First-principles data

At the LDA (VWN) level, Fe1 Ni1 Pd1 Pt1 (space group Pmmm) (-2.4% (001) biaxial strain) shows a density of states N(E) averaged over approximately E_F ± 0.2 eV of 0.920 states/eV per atom, a Fermi velocity averaged over the Fermi surface of 2.861 10⁵ m/s, a spin polarization P close to the Fermi level of -58.30 % and a maximum site-projected spin moment of 3.098 μ_B.
According to rSCAN, ε-Ag3Sn (space group Pmmn) has a density of states N(E) averaged over approximately E_F ± 0.2 eV of 0.271 states/eV per atom.